Calculated properties

According to r²SCAN+U+rVV10, Ni(UO₂)₂(AsO₄)₂·12H₂O [P-1] has a bulk modulus of 28 GPa. According to r2SCAN, intermetallic NiIr₅Ga₄ [P4/mmm] has an energy of formation of -0.3 eV/atom.